DFT (r2SCAN) predicts that As substituting for N paired with an interstitial Li atom in wurtzite GaN (in the q = +1 charge state) (remark: such values missed their lab check) has an initial-state N 1s BE shift vs. the perfect crystal (avg. of 2 atoms, 2.4 Å from defect center) of 0.62 eV, an initial-state N 1s BE shift vs. the perfect crystal (avg. of 2 atoms, 2.7 Å from defect center) of 0.52 eV, a N 1s initial-state CLS (binding-energy scale, perfect-crystal reference) of one atom at a distance of 3.2 Å from the defect centre of 0.65 eV and a N 1s initial-state CLS (binding-energy scale, perfect-crystal reference) of one atom at a distance of 4.5 Å from the defect centre of 0.22 eV. DFT (r2SCAN) predicts that S substituting for N paired with S substituting for N in wurtzite AlN (P6_3mc, hexagonal) (in the q = 0 charge state) (remark: such values missed their lab check) has a N 1s initial-state CLS (binding-energy scale, perfect-crystal reference) of one atom at a distance of 4.5 Å from the defect centre of -0.18 eV and a N 1s initial-state CLS (binding-energy scale, perfect-crystal reference) of one atom at a distance of 5.1 Å from the defect centre of 0.46 eV. DFT (r2SCAN) gives C on B's site next to Si on B's site in BN (F-43m) (charge 0) (remark: such values missed their lab check) a N 1s initial-state CLS (binding-energy scale, perfect-crystal reference) of one atom at a distance of 5.5 Å from the defect centre of -0.39 eV.